Calculated properties

Task: estimate the RPBE result for the (100) Eu3GaO surface [Pm-3m].
Answer: ΔE_N (RPBE) -1.07 eV

Task: estimate the RPBE result for the (112) Mn2CoSn surface [Imm2] (remark: relaxed again to an a axis 9% longer than its try's).
Answer: ΔE_N (RPBE) -0.67 eV

Q: What does RPBE give for the (111) TaWB2 surface [Amm2]?
A: The ΔE_N (RPBE) is -1.26 eV.

Task: estimate the RPBE result for the (001) Ti5AlGeSi8 surface [P-1].
Answer: ΔE_N (RPBE) -0.61 eV

Task: estimate the RPBE result for the (112) Sc4Ir3Sn surface [P4/mmm].
Answer: ΔE_N (RPBE) -0.71 eV

Q: What does RPBE give for the (0001) MoOs2Ir2 surface [R-3m]?
A: The ΔE_N (RPBE) is 0.31 eV, the ΔE_O (RPBE) is 1.10 eV and the RPBE adsorption energy of N relative to that of O is -0.79 eV.

Task: estimate the RPBE result for the (10-110) surface of Ti5C4N [R-3m].
Answer: ΔE_N (RPBE) 0.03 eV

Task: estimate the RPBE result for the (100) surface of Hf3TaC4 [Pm-3m].
Answer: ΔE_N (RPBE) 0.32 eV

Task: estimate the RPBE result for the (001) Rh2Pd2Be3 surface [I4mm] (remark: relaxed again to a volume 9% larger than its try's).
Answer: ΔE_N (RPBE) -0.51 eV, ΔE_O (RPBE) 0.55 eV and RPBE adsorption energy of N relative to that of O -1.05 eV

Q: What does RPBE give for the (112) Sc2Ni2In surface [Immm]?
A: The ΔE_N (RPBE) is -0.81 eV.

Task: estimate the RPBE result for the (010) Ba7Al2Bi surface [Cmc21].
Answer: ΔE_N (RPBE) -1.40 eV

Q: What does RPBE give for the (010) Sc5As4Te surface [Immm]?
A: The ΔE_N (RPBE) is 0.82 eV.